Formula	Space group	Functional	Calculated band gap Eg [eV]
Ge2N2O	Cmc21	PBE	2.49
Al2 Cu1 Se4	Fd-3m	SCAN	0.00
In1 N4 Sc2 Y1	I4/mmm	HSE06	1.59
Ba1 Mo1 S4	I4_1/a	HSE06@PBE	1.89